Fe₂CuCl₆ (#9) was studied in the RPA on the spins' coupling (on r²SCAN+U's orbitals), where its RPA energy gain of ferromagnetic over antiparallel alignment equals -9 meV per magnetic atom. InMn₂AgTe₄ (#121) was studied in the RPA on the spins' coupling (on r²SCAN+U's orbitals), where its RPA energy gain of ferromagnetic over antiparallel alignment equals -27 meV per magnetic atom and its superexchange interaction via one bridging anion in the random-phase approximation equals -6.8 meV. Within the RPA on the spins' coupling (on r²SCAN+U's orbitals), Fe2(SO4)2(OH)2·7H2O (P1) is found to have a RPA energy gain of ferromagnetic over antiparallel alignment of -43 meV per magnetic atom and a superexchange interaction via one bridging anion in the random-phase approximation of -21.3 meV. WHfMn₂O₆ (#1) was studied in the RPA on the spins' coupling (on r²SCAN+U's orbitals), where its RPA energy gain of ferromagnetic over antiparallel alignment equals -67 meV per magnetic atom.